Simulation summary

According to HSE, a Ge dangling bond back-bonded to three Ge atoms near the GeO2/Ge(110) interface (distance from interface 1 into the Ge: 0.9 Å) (remark: one site in one model; one charge is only metastable; this method failed its lab check on Si and SiC) has an ε(+1/0) − E_VBM, Ge of -0.23 eV, a (+1/0) charge transition level below the CBM of Ge of 0.89 eV, a +1/0 trap level above the valence band edge of amorphous GeO2 of 2.97 eV and an E_CBM(a-GeO2) − ε(+1/0) of 2.22 eV.
According to TASK, interstitial hydrogen near the interface between HfO2 and Ge(001) (0.4 Å into the Ge from interface 2, the lower (001) face of Ge against HfO2, bonded to 1 O at charge +1, bonded to 1 O at charge -1) (remark: one site in one model; includes a wider rearrangement of the stack; the H stays a proton, with its electrons on the stack's own atoms; its depth differs with its charge; the same calculation in HSE06 missed its lab check) has an ε(+1/-1) − E_VBM, Ge of 0.72 eV.
At the TASK level, near-interface O vacancy in Al2O3/Ge(001) (depth 0.6 Å in the amorphous Al2O3 from interface 2, the bottom (001) face of Ge against Al2O3, site with 1 Al + 2 Ge neighbours) (remark: one site in one model; one charge is only metastable; includes a wider rearrangement of the stack; not converged with the cell's size; the same calculation in HSE06 missed its lab check) shows an ε(0/-2) − E_VBM, Ge of 0.82 eV.